Relaxed structures from a DFT study of Mg on Al's site in GaAl7N8 (Cm)

They can include metastable forms and reference structures, such as a clean host or a free molecule. Learned potentials proposed many of the starting structures, and made any amorphous part.

A periodic cell (Al27Ga4MgN32, charge +1, net moment 2 μB), relaxed in HSE06 with forces of up to 0.10 eV/Å left:
64
Lattice="-5.0094 -6.2314 -5.3961 5.0094 -6.2314 5.3961 -5.0098 -6.2314 5.3975" pbc="T T T"
Al -5.032 -7.844 -2.726
N -4.387 -9.345 -1.827
N -4.604 -6.234 -1.791
Mg -2.444 -6.192 -1.783
Al -2.483 -3.093 -1.802
Al -2.513 -9.402 -1.749
N -6.911 -12.453 0.003
Al -5.001 -12.454 0.005
N -1.949 -12.453 -0.002
N -6.96 -9.328 -0.012
Ga -5.019 -9.341 0.013
N -1.899 -9.341 0.019
Ga -0.006 -6.234 0.02
N -1.904 -3.116 0.006
N -1.938 -6.241 0.126
Al -7.51 -10.884 0.884
N -4.383 -10.929 0.914
Al -2.497 -10.903 0.905
N 0.612 -10.867 0.911
N -4.397 -7.765 0.938
N 0.619 -7.817 0.929
Al -2.499 -4.663 0.933
N 0.615 -4.639 0.925
N 0.611 -1.585 0.916
Al -2.5 -7.798 0.95
N -6.84 -14.188 2.601
N -6.878 -10.801 2.627
Al -4.919 -14.028 2.689
N -1.913 -14.015 2.695
Al -5 -10.887 2.684
N -1.904 -10.904 2.707
Al -0.005 -10.846 2.669
Al -5.001 -7.787 2.718
N -1.889 -7.804 2.733
Al 0.007 -7.778 2.709
N -1.893 -4.653 2.724
Al 0.001 -4.676 2.704
N -4.406 -15.578 3.602
Al -2.506 -15.573 3.602
N -4.412 -12.454 3.566
Al -2.494 -12.46 3.606
N -4.409 -9.349 3.605
Al -2.511 -9.345 3.598
N 0.629 -9.339 3.564
N -4.379 -6.229 3.567
Al -2.482 -6.227 3.593
N 0.594 -6.222 3.603
Al 2.491 -6.232 3.602
Ga -5.014 -18.684 5.392
Al -5 -15.564 5.4
N -1.913 -12.457 5.409
Al -5.01 -9.354 5.396
N -1.947 -9.363 5.393
Ga 0.003 -9.346 5.393
Al -0.011 -12.462 5.474
Al -2.52 -7.787 6.223
Al -2.5 -14.019 6.311
Al -2.505 -10.902 6.312
N 0.612 -10.921 6.328
N 0.627 -7.758 6.301
Al 2.517 -7.784 6.282
N -1.892 -13.992 8.102
N -1.886 -10.907 8.102
Al 0.018 -10.904 8.11

A periodic cell (Al27Ga4MgN32, charge +1, net moment 2 μB), relaxed in DD-RSH-CAM with forces of up to 0.12 eV/Å left:
64
Lattice="-5.0094 -6.2314 -5.3961 5.0094 -6.2314 5.3961 -5.0098 -6.2314 5.3975" pbc="T T T"
Al -5.043 -7.857 -2.734
N -4.385 -9.343 -1.829
N -4.625 -6.232 -1.791
Mg -2.417 -6.178 -1.773
Al -2.48 -3.093 -1.808
Al -2.515 -9.418 -1.743
N -6.912 -12.452 0.003
Al -5 -12.454 0.005
N -1.95 -12.453 -0.003
Ga -0.004 -12.451 -0.005
N -6.962 -9.328 -0.013
Ga -5.019 -9.34 0.015
N -1.9 -9.341 0.02
Ga -0.006 -6.233 0.029
N -1.905 -3.117 0.005
Al -0.001 -3.125 -0.002
N -1.939 -6.243 0.126
Al -7.51 -10.881 0.887
N -4.383 -10.93 0.914
Al -2.5 -10.904 0.906
N 0.612 -10.863 0.911
N -4.397 -7.763 0.941
N 0.622 -7.82 0.932
Al -2.497 -4.667 0.933
N 0.618 -4.636 0.928
N 0.612 -1.585 0.918
Al -2.501 -7.794 0.95
N -6.829 -14.204 2.59
N -6.879 -10.804 2.627
Al -4.897 -14.03 2.687
N -1.915 -14.015 2.695
Al -5.003 -10.883 2.683
N -1.904 -10.904 2.707
Al -0.014 -10.831 2.662
Al -5.001 -7.788 2.72
N -1.888 -7.804 2.733
Al 0.009 -7.778 2.709
N -1.892 -4.652 2.724
Al 0.002 -4.676 2.703
N -4.404 -15.58 3.602
Al -2.506 -15.575 3.604
N -4.417 -12.454 3.564
Al -2.5 -12.458 3.606
N -4.408 -9.348 3.607
Al -2.513 -9.345 3.599
N 0.631 -9.338 3.561
N -4.378 -6.23 3.566
Al -2.481 -6.226 3.591
N 0.594 -6.221 3.603
Al 2.493 -6.233 3.599
Al -4.999 -15.562 5.4
N -1.913 -12.456 5.408
N -1.948 -9.361 5.394
Ga 0.005 -9.347 5.391
Al -0.019 -12.461 5.491
Al -2.525 -7.787 6.207
Al -2.501 -14.021 6.313
Al -2.507 -10.9 6.313
N 0.613 -10.922 6.331
N 0.629 -7.757 6.3
Al 2.516 -7.784 6.278
N -1.89 -13.992 8.103
N -1.886 -10.906 8.102
Al 0.017 -10.906 8.112
